Computed values

formula	symmetry	functional	formation energy [eV/atom]
NiW2Ta3	P4/mmm	SevenNet-l3i5 (machine-learned potential)	-0.2
AlZnNb4N2	P-6m2	r2SCAN meta-GGA	-0.7
BeZnSe2	Pna21	DFT (PBEsol)	-0.7
ordered Mg0.5Zn0.5O	P4/mmm	HSE06 hybrid DFT	-2.1